{"compound": "BF3(a) → BF2(a) + F(a) on the Rh(100) facet", "method": "optB88-vdW//rev-vdW-DF2", "remark": "the same calculation in rev-vdW-DF2 missed its lab check", "forward activation barrier from the adsorbed reactant [eV]": 0.75, "transition-state energy referenced to the vapour-phase reactant [eV]": 0.48}